formula, symmetry, system, theory, remark, result
"InGaZnO4 (amorphous, low density, 5.53 g/cm³)", -, "Ga atom (with a share of the trapped electrons; neighbours O at 1.89, 1.90 and 1.93 Å; nearest metal Zn at 2.42 Å; 3.73 Å from the defect) at interstitial H (charge -1; as a hydroxyl; nearest metals Zn at 2.4 Å, Zn at 2.6 Å, In at 2.8 Å, Zn at 3.2 Å and In at 3.3 Å)", HSE06 ΔSCF on r2SCAN geometries, "not checked against measurements; a learned potential made the glass; metals trap two of the electrons, and in HSE06 such forms are almost never as stable as charge +1; without the cell's charged background, about 0.2 eV higher per unit of positive charge", ΔEB(Ga 2p) with respect to the pristine-film Ga average -0.81 eV
pseudomorphic Al0.25Ga0.75N/GaN(0001), -, Ga atom (bonded to 4 N at 1.95 to 1.97 Å; 3.4 Å from the defect's centre; 6.1 Å into the Al0.25Ga0.75N from the interface at the N face (000-1) of GaN) at interstitial H (charge +1; 4.9 Å into the Al0.25Ga0.75N from the interface at the N face (000-1) of GaN) in a stack, HSE06 ΔSCF, atoms' shifts narrowly missed their lab check; one small model of the interface; the alloy is an ordered stand-in; includes this model's interface dipole, shift in the gallium 2p core-electron binding energy from its mean inside the pristine GaN 0.47 eV
amorphous indium-gallium oxide (3:1 In:Ga), -, "random atom, in the absence of defects", r2SCAN ΔSCF, not checked against measurements; a learned potential made the glass, "average Ga 2p binding energy shift of 8 sites with respect to the Ga average in the defect-free film -0.08 eV; ΔBE(Ga 2p) relative to the Ga mean in the defect-free film (min of 8 sites) -0.36 eV; highest Ga 2p core-level shift among 8 sites, relative to the mean Ga 2p binding energy of the defect-free film 0.30 eV; 1σ spread of the Ga 2p core-level binding-energy shift over 8 sites 0.23 eV; average Ga 2p binding energy shift of the 5 Ga atoms coordinated by 4 O, with respect to the Ga average in the defect-free film -0.03 eV; average Ga 2p binding energy shift of the 3 Ga atoms coordinated by 5 O, with respect to the Ga average in the defect-free film -0.16 eV"
a-Ga2O3, -, "Ga atom (neighbours O at 1.92, 1.94, 1.98 and 2.02 Å; H at 1.58 Å; nearest metal Ga at 3.00 Å; 1.58 Å from the defect) at interstitial H (charge -1; as H on metal; nearest metals Ga at 1.6 Å, Ga at 2.5 Å, Ga at 2.6 Å, Ga at 2.8 Å and Ga at 3.7 Å)", HSE06 ΔSCF on r2SCAN geometries, "not checked against measurements; a learned potential made the glass; usually not the lowest form at this charge; includes a lasting rearrangement of the glass; without the cell's charged background, about 0.2 eV higher per unit of positive charge", ΔEB(Ga 2p) with respect to the pristine-film Ga average -0.53 eV
amorphous indium-gallium oxide (1:5 In:Ga), -, "Ga atom (neighbours O at 1.82, 1.83, 1.85 and 1.92 Å; nearest metal Ga at 2.80 Å; 2.62 Å from the defect) at interstitial H (charge +1; as a hydroxyl; nearest metals Ga at 2.4 Å, Ga at 2.6 Å, In at 2.7 Å, Ga at 2.9 Å and Ga at 3.6 Å)", r2SCAN ΔSCF, "not checked against measurements; a learned potential made the glass; without the cell's charged background, about 0.2 eV higher per unit of positive charge", ΔEB(Ga 2p) with respect to the pristine-film Ga average 0.19 eV
amorphous gallium-zinc oxide (1:2 Ga:Zn), -, metal with a share of the trapped electrons at an O vacancy holding one H (charge -1; with two electrons trapped on metals), r2SCAN ΔSCF, "not checked against measurements; a learned potential made the glass; without the cell's charged background, about 0.2 eV higher per unit of positive charge; some sites include a lasting rearrangement of the glass; most sites are probably less stable than at charge +1", "site-averaged Ga 2p CLS (4 Ga sites, site BE minus mean Ga BE in the defect-free film) -0.52 eV; lowest Ga 2p binding energy shift among 4 Ga sites with respect to the Ga average in the defect-free film -0.72 eV; shift in Ga 2p core-electron binding energy (ΔCEBE) from the Ga average of the film without defects, maximum of 4 gallium sites -0.22 eV"
Si, -, "Ga substitutional paired with a Bi substitutional (Ga_Si–Bi_Si), charge 0, atom: Ga with 3 Si at 2.36 Å and 1 Bi at 2.67 Å, part of the defect", r2SCAN ΔSCF, "such values missed their lab check, which had only other elements; one k-point can split like atoms by about 0.3 eV", Ga 2p binding energy minus that of gallium substituting for silicon in charge state -1 0.67 eV; initial-state contribution to the Ga 2p core-level shift relative to substitutional Ga on the Si site in charge state -1 0.66 eV; final-state component of the Ga 2p CLS (vs. Ga_Si with q = -1) 0.01 eV
amorphous In-Ga-Zn oxide (In:Ga:Zn = 3:1:2), -, "Ga atom (with a share of the trapped electrons; neighbours O at 1.82, 1.94 and 1.96 Å; nearest metal Zn at 2.42 Å; 1.76 Å from the defect) at an O vacancy (charge 0; the missing O was bonded to 1 In, 1 Ga and 2 Zn; nearest metals Ga at 1.8 Å, Zn at 1.9 Å, Zn at 2.4 Å, In at 2.5 Å and In at 3.4 Å)", r2SCAN ΔSCF, not checked against measurements; a learned potential made the glass, ΔEB(Ga 2p) with respect to the pristine-film Ga average -0.56 eV
"amorphous multicomponent oxide with In, Ga and Zn cations in a mole ratio of 2:2:1", -, "Ga atom (neighbours O at 1.89, 1.95, 2.04 and 2.04 Å; H at 1.58 Å; nearest metal Ga at 2.89 Å; 1.58 Å from the defect) at interstitial H (charge -1; as H on metal; nearest metals Ga at 1.6 Å, In at 2.7 Å, Zn at 2.8 Å, In at 3.1 Å and Ga at 3.5 Å)", LAK ΔSCF on r2SCAN geometries, "not checked against measurements; a learned potential made the glass; usually not the lowest form at this charge; includes a lasting rearrangement of the glass; without the cell's charged background, about 0.2 eV higher per unit of positive charge", ΔEB(Ga 2p) with respect to the pristine-film Ga average -0.10 eV
"amorphous multicomponent oxide with In, Ga and Zn cations in a mole ratio of 1:2:1", -, "Ga atom (neighbours O at 1.75, 1.83, 1.84 and 2.17 Å; nearest metal Ga at 2.77 Å; 2.64 Å from the defect) at an O vacancy (charge +2; the missing O was bonded to 3 Ga; nearest metals Ga at 2.5 Å, Ga at 2.6 Å, Ga at 2.8 Å, Zn at 3.5 Å and Ga at 3.6 Å)", LAK ΔSCF on r2SCAN geometries, "not checked against measurements; a learned potential made the glass; includes a lasting rearrangement of the glass; without the cell's charged background, about 0.2 eV higher per unit of positive charge", ΔEB(Ga 2p) with respect to the pristine-film Ga average 0.42 eV
amorphous In-Ga-Zn oxide (In:Ga:Zn = 1:3:2), -, nearest metal to an H on metal at an O vacancy holding two H (charge +2), HSE06 ΔSCF on r2SCAN geometries, "not checked against measurements; a learned potential made the glass; without the cell's charged background, about 0.2 eV higher per unit of positive charge; some sites include a lasting rearrangement of the glass", "site-averaged Ga 2p CLS (6 Ga sites, site BE minus mean Ga BE in the defect-free film) 0.45 eV; lowest Ga 2p binding energy shift among 6 Ga sites with respect to the Ga average in the defect-free film -0.21 eV; shift in Ga 2p core-electron binding energy (ΔCEBE) from the Ga average of the film without defects, maximum of 6 gallium sites 0.90 eV"
"amorphous multicomponent oxide with In, Ga and Zn cations in a mole ratio of 1:3:6", -, "Ga atom (neighbours O at 1.86, 1.90 and 1.91 Å; H at 1.59 Å; nearest metal Zn at 2.90 Å; 1.59 Å from the defect) at an O vacancy holding two H (charge +2; as one H on metal and a hydroxyl; the missing O was bonded to 1 Ga and 3 Zn; nearest metals Ga at 1.8 Å, Zn at 2.1 Å, Zn at 2.3 Å, Zn at 2.8 Å and Zn at 3.3 Å)", LAK ΔSCF on r2SCAN geometries, "not checked against measurements; a learned potential made the glass; the structure isn't a minimum in HSE06; without the cell's charged background, about 0.2 eV higher per unit of positive charge", ΔEB(Ga 2p) with respect to the pristine-film Ga average 0.43 eV
Si3N4 on the polar faces of Al0.25Ga0.75N, -, Ga atom (bonded to 1 H at 1.61 Å and 3 N at 1.96 to 1.98 Å; 0.6 Å into the Al0.25Ga0.75N from the interface at the metal face (0001) of Al0.25Ga0.75N) in a stack, r2SCAN ΔSCF on HSE06 geometries, atoms' shifts narrowly missed their lab check; one small model of the interface, Ga 2p BE shift (reference: mean peak position inside the Al0.25Ga0.75N) -0.09 eV
zinc-blende GaAs, F-43m, "O on As's site next to interstitial H, charge +2, atom: Ga with 1 O at 2.05 Å and 3 As at 2.42 to 2.50 Å, 2.1 Å from the defect", HSE06 ΔSCF on r2SCAN geometries, "such values missed their lab check, which had only other elements; one k-point can split like atoms by about 0.3 eV", Ga 2p BE shift vs. pristine crystal 0.91 eV
wurtzite GaN, P63mc, "Zn on Ga's site, charge -1, atom: Ga with 4 N at 1.91 to 1.96 Å, 3.2 Å from the defect", PBEsol ΔSCF on r2SCAN geometries, "such values missed their lab check, which had only other elements", Ga 2p BE shift vs. pristine crystal -0.48 eV
"amorphous multicomponent oxide with In, Ga and Zn cations in a mole ratio of 2:1:1", -, "Ga atom (neighbours O at 1.88, 1.89, 1.99 and 2.23 Å; H at 1.64 Å; nearest metal Zn at 2.93 Å; 1.64 Å from the defect) at an O vacancy holding one H (charge -1; as H on metal; the missing O was bonded to 1 In, 1 Ga and 1 Zn; nearest metals In at 2.2 Å, In at 2.6 Å, Ga at 3.3 Å, Zn at 3.6 Å and Ga at 3.8 Å)", r2SCAN ΔSCF, "not checked against measurements; a learned potential made the glass; it may ionize in a larger cell; metals trap two of the electrons, and in HSE06 such forms are almost never as stable as charge +1; includes a lasting rearrangement of the glass; without the cell's charged background, about 0.2 eV higher per unit of positive charge", ΔEB(Ga 2p) with respect to the pristine-film Ga average -0.45 eV
"amorphous multicomponent oxide with In, Ga and Zn cations in a mole ratio of 2:3:1", -, "Ga atom (neighbours O at 1.78, 1.94 and 1.95 Å; H at 1.54 Å; nearest metal Ga at 3.08 Å; 1.54 Å from the defect) at interstitial H (charge -1; as H on metal; nearest metals Ga at 1.5 Å, Ga at 1.9 Å, Ga at 3.1 Å, Ga at 3.6 Å and In at 3.8 Å)", LAK ΔSCF on r2SCAN geometries, "not checked against measurements; a learned potential made the glass; usually not the lowest form at this charge; includes a lasting rearrangement of the glass; without the cell's charged background, about 0.2 eV higher per unit of positive charge", ΔEB(Ga 2p) with respect to the pristine-film Ga average -0.11 eV
SiO2/GaN (polar faces), -, Ga atom (bonded to 3 N at 1.87 to 1.89 Å; 2.3 Å from the defect's centre; 1.0 Å into the GaN from the interface at the Ga face (0001) of GaN) at an O vacancy (charge +2; 1.2 Å into the amorphous SiO2 from the interface at the Ga face (0001) of GaN) in a stack, PBEsol ΔSCF on HSE06 geometries, atoms' shifts narrowly missed their lab check; one small model of the interface; atoms move off their sites, "Ga 2p binding energy shift with respect to the same atom without the defect 1.54 eV; Ga 2p ΔBE, initial-state part (with defect minus without, same atom) 1.90 eV; screening part of the defect-induced Ga 2p core-level shift (same atom, with vs. without the defect) -0.36 eV"
amorphous indium-gallium oxide (1:1 In:Ga), -, "Ga atom (with a share of the trapped electrons; neighbours O at 1.87, 1.88 and 2.03 Å; nearest metal In at 2.68 Å; 3.89 Å from the defect) at interstitial H (charge -1; as a hydroxyl; nearest metals Ga at 2.4 Å, Ga at 2.5 Å, Ga at 2.5 Å, Ga at 2.8 Å and In at 2.9 Å)", HSE06 ΔSCF on r2SCAN geometries, "not checked against measurements; a learned potential made the glass; it may ionize in a larger cell; metals trap two of the electrons, and in HSE06 such forms are almost never as stable as charge +1; includes a lasting rearrangement of the glass; without the cell's charged background, about 0.2 eV higher per unit of positive charge", ΔEB(Ga 2p) with respect to the pristine-film Ga average -1.32 eV
"amorphous multicomponent oxide with In, Ga and Zn cations in a mole ratio of 2:1:2", -, "Ga atom (neighbours O at 1.85, 1.86 and 1.87 Å; H at 1.67 Å; nearest metal Zn at 3.08 Å; 1.67 Å from the defect) at an O vacancy holding one H (charge -1; as H on metal; the missing O was bonded to 2 Ga and 1 Zn; nearest metals Zn at 1.7 Å, Ga at 1.8 Å, Ga at 2.6 Å, Zn at 2.9 Å and In at 3.2 Å)", LAK ΔSCF on r2SCAN geometries, "not checked against measurements; a learned potential made the glass; it may ionize in a larger cell; metals trap two of the electrons, and in HSE06 such forms are almost never as stable as charge +1; includes a lasting rearrangement of the glass; without the cell's charged background, about 0.2 eV higher per unit of positive charge", ΔEB(Ga 2p) with respect to the pristine-film Ga average 0.19 eV
amorphous SiO2 on β-Ga2O3(-201), -, Ga atom (bonded to 4 O at 1.83 to 1.88 Å; 5.2 Å into the β-Ga2O3 from the interface) in a stack, HSE06 ΔSCF, atoms' shifts narrowly missed their lab check; one small model of the interface, Ga 2p BE shift vs. the mean BE inside β-Ga2O3 0.05 eV
"amorphous multicomponent oxide with In, Ga and Zn cations in a mole ratio of 3:1:1", -, "Ga atom (neighbours O at 1.83, 1.86, 1.86, 1.93 and 2.15 Å; nearest metal Zn at 2.80 Å; 2.6 Å from the defect) at interstitial H (charge +1; as a hydroxyl; nearest metals Ga at 2.6 Å, In at 2.6 Å, In at 2.6 Å, In at 3.0 Å and Zn at 3.2 Å)", r2SCAN ΔSCF, "not checked against measurements; a learned potential made the glass; without the cell's charged background, about 0.2 eV higher per unit of positive charge", ΔEB(Ga 2p) with respect to the pristine-film Ga average 0.28 eV